Calculated properties

the gas-phase dissociative electron attachment e⁻ + NHiPr → NiPr + H⁻ (parent molecule: isopropylaminyl radical) was studied in ωB97M-V//ωB97X-D3(BJ) (remark: not checked against measurements), where its thermochemical threshold energy at 0 K equals 2.87 eV.
Within PBE0-D3(BJ)//ωB97X-D3(BJ), the gas-phase dissociative ionization e⁻ + SnCl3(NHMe) → SnCl3⁺ + NHMe + 2 e⁻ (remark: not checked against measurements) is found to have a thermochemical threshold energy at 0 K of 11.27 eV.
the electron-induced dipolar dissociation of gaseous Al(CF3)Cl2 into AlCl2⁺ and CF3⁻ was studied in PBE0-D3(BJ)//ωB97X-D3(BJ) (remark: not checked against measurements), where its thermochemical threshold energy at 0 K equals 9.48 eV.
Within ωB97M-V//ωB97X-D3(BJ), the gas-phase dissociative ionization e⁻ + LaMeCl2 → LaMeCl⁺ + Cl + 2 e⁻ (remark: not checked against measurements) is found to have a thermochemical threshold energy at 0 K of 10.90 eV.
the gas-phase dissociative ionization e⁻ + MoCl4(PMe3)2 → MoCl3(PMe3)2⁺ + Cl + 2 e⁻ was studied in r2SCAN-D4//ωB97X-D3(BJ) (remark: not checked against measurements), where its thermochemical threshold energy at 0 K equals 9.18 eV.
the gas-phase dissociative ionization e⁻ + SnH3(tBu) → SnH2(tBu) + H⁺ + 2 e⁻ was studied in PBE0-D3(BJ)//ωB97X-D3(BJ) (remark: not checked against measurements), where its thermochemical threshold energy at 0 K equals 16.71 eV.
the gas-phase dissociative ionization e⁻ + GeCl3(OEt) → GeCl3⁺ + OEt + 2 e⁻ was studied in ωB97M-V//ωB97X-D3(BJ) (remark: not checked against measurements; a structure keeps a stray imaginary mode), where its thermochemical threshold energy at 0 K equals 12.07 eV.
the gas-phase dissociative ionization e⁻ + Ru(PhEt)(cod) → Ru(PhEt)⁺ + cod + 2 e⁻ (PhEt: ethylbenzene, cod: 1,5-cyclooctadiene) was studied in r2SCAN-D4//ωB97X-D3(BJ) (remark: not checked against measurements), where its thermochemical threshold energy at 0 K equals 10.01 eV.
Within ωB97M-V//ωB97X-D3(BJ), the gas-phase dissociative electron attachment e⁻ + TiF4(OMe2) → TiF3(OMe2)⁻ (as loosely held pieces) + F (remark: not checked against measurements; a ground state's spin is unsure) is found to have a thermochemical threshold energy at 0 K of 4.92 eV.
Within PBE0-D3(BJ)//ωB97X-D3(BJ), the gas-phase dissociative electron attachment e⁻ + TiCl3(OPh) → TiCl2(OPh) + Cl⁻ (remark: not checked against measurements) is found to have a thermochemical threshold energy at 0 K of 0.40 eV.
the gas-phase ion-pair formation e⁻ + cyclopentanone → C5H7O⁺ (SMILES O=C1[CH]CCC1) (rearranged) + H⁻ + e⁻ was studied in PBE0-D3(BJ)//ωB97X-D3(BJ) (remark: not checked against measurements), where its thermochemical threshold energy at 0 K equals 10.87 eV.
Within CCSD(T)//ωB97X-D3(BJ), the gas-phase dissociative ionization e⁻ + SnHEt2 → SnEt2 + H⁺ + 2 e⁻ (remark: not checked against measurements) is found to have a thermochemical threshold energy at 0 K of 15.57 eV.
Within B2GP-PLYP-D3(BJ)//ωB97X-D3(BJ), the gas-phase dissociative ionization e⁻ + PEt3 → PEt2⁺ + C2H5 + 2 e⁻ (remark: not checked against measurements) is found to have a thermochemical threshold energy at 0 K of 10.36 eV.
Within ωB97M-V//ωB97X-D3(BJ), the gas-phase ion-pair formation e⁻ + ZrCl4(OH2) → ZrCl4⁻ + H2O⁺ + e⁻ (remark: not checked against measurements) is found to have a thermochemical threshold energy at 0 K of 11.43 eV.
the gas-phase dissociative electron attachment e⁻ + BHEt2 → BHEt + C2H5⁻ was studied in r2SCAN-D4//ωB97X-D3(BJ) (remark: not checked against measurements), where its thermochemical threshold energy at 0 K equals 4.38 eV.
Within r2SCAN-D4//ωB97X-D3(BJ), the dissociation of an isolated CF3CH2CHF2 molecule into CHF2CH2CF2 and F⁻ upon capture of a free electron (parent molecule: 1,1,1,3,3-pentafluoropropane) (remark: not checked against measurements) is found to have a thermochemical threshold energy at 0 K of 1.95 eV.
the gas-phase dissociative ionization e⁻ + PH2Et → PHEt + H⁺ + 2 e⁻ was studied in B2GP-PLYP-D3(BJ)//ωB97X-D3(BJ) (remark: not checked against measurements), where its thermochemical threshold energy at 0 K equals 16.93 eV.
dissociative ionization of gaseous MoF4(OH) to MoF4⁺ + OH + 2e⁻ by electron impact was studied in ωB97M-V//ωB97X-D3(BJ) (remark: not checked against measurements), where its thermochemical threshold energy at 0 K equals 12.83 eV.
Within B2GP-PLYP-D3(BJ)//ωB97X-D3(BJ), formation of rearranged B(CF3)2⁺ from B(CF3)3 by electron impact in the gas phase (other products: CF3 + 2e⁻) (remark: not checked against measurements) is found to have a thermochemical threshold energy at 0 K of 9.83 eV.
the gas-phase ion-pair formation e⁻ + TaI → Ta⁺ + I⁻ + e⁻ was studied in r2SCAN-D4//ωB97X-D3(BJ) (remark: not checked against measurements; a ground state's spin is unsure; an atom's spin-orbit lowering may be too small), where its thermochemical threshold energy at 0 K equals 7.20 eV.
Within r2SCAN-D4//ωB97X-D3(BJ), the gas-phase dissociative electron attachment e⁻ + tmeda → (CH3)2NCH2CH2N(CH2)CH3⁻ + H (parent molecule: tetramethylethylenediamine) (remark: not checked against measurements) is found to have a thermochemical threshold energy at 0 K of 3.92 eV.
Within r2SCAN-D4//ωB97X-D3(BJ), the gas-phase dissociative ionization e⁻ + S(O)H → SH⁺ + O + 2 e⁻ (remark: not checked against measurements) is found to have a thermochemical threshold energy at 0 K of 14.75 eV.
Within PBE0-D3(BJ)//ωB97X-D3(BJ), the gas-phase ion-pair formation e⁻ + RuCp2 → RuCp⁺ + Cp⁻ + e⁻ (remark: not checked against measurements) is found to have a thermochemical threshold energy at 0 K of 9.85 eV.
the gas-phase dissociative electron attachment e⁻ + MoCpCl(CO)3 → MoCpCl(CO)2⁻ + CO was studied in PBE0-D3(BJ)//ωB97X-D3(BJ) (remark: not checked against measurements), where its thermochemical threshold energy at 0 K equals -0.81 eV.